We ran r2SCAN on monoclinic Zr₅S₂ (space group C2/c, no. 15) and found that its 4d orbital population per Zr atom (occupied states) is 3.2, its Zr 4d-band center vs. E_F (occupied states) is -1.89 eV, its 3p orbital population per S atom (occupied states) is 4.4 and its S 3p-band center vs. E_F (occupied states) is -6.02 eV.
When orthorhombic CaAg₆Al₆ (space group Immm, no. 71) is calculated with r2SCAN, the electric field gradient (EFG) V_zz at calcium nuclei is 0.33 ×10²¹ V/m², the calcium electric field gradient (EFG) asymmetry parameter is 0.97, the magnitude of e²qQ/h at the Ca site is 0.322 MHz and the highest NQR transition frequency for Ca is 0.062 MHz.
We ran r2SCAN on orthorhombic MgZn₂Al₃ (space group Immm, no. 71) and found that its C11 is 145 GPa, its C12 is 46.1 GPa, its C13 is 30.6 GPa, its C22 is 111 GPa, its C23 is 50.4 GPa and its C33 is 146 GPa.
We ran r2SCAN on tetragonal Ti₂CrGa (space group P4/mmm, no. 123) and found that its unscreened free-electron (Drude) plasma energy is 3.03 eV, its minimum Drude plasma frequency over polarization directions is 1.12 eV, its ħω of the lowest plasmon is 17.35 eV, its α_s (opaque sample) is 46 %, its T_vis of a 10 nm film is 17 % and its hyperbolic window width is 0.06 eV.
When Sm-type Y is calculated with r2SCAN, the optical dielectric constant (real part, 633 nm) is -2.0 and the imaginary part of the dielectric function at 633 nm is 18.
When cubic PdCu₂Au (space group Fm3̄m, no. 225) is calculated with r2SCAN, the first-neighbor distance r(Cu–Au) is 2.62 angstrom and the first-neighbor distance r(Pd–Cu) is 2.62 angstrom.
When rhombohedral Ir₃Te₈ is calculated with r2SCAN+rVV10, the hyperbolic window width is 0.10 eV and the mean imaginary part of the interband dielectric function from 800 to 2500 nm is 8.6.
We ran r2SCAN on chalcopyrite MgGeAs₂ and found that its conduction-band effective mass is 0.12 m0.